## bare monoclinic HfO2(001), O atom (in C6H15O3Si; bonded to C and Si, and to Hf of the surface; O-C 1.49 Å, O-Si 1.70 Å, O-surface Hf 2.26 Å) of reacted Si(OEt)4 (split into C6H15O3Si (on Hf and O) and C2H5O (on Hf)), coverage 0.95 per nm²
r2SCAN+rVV10 results
remark: the surface is metastable, as it has a lower form; other products may be lower
height above the adsorbate-free surface's top heavy atom: 0.8 Å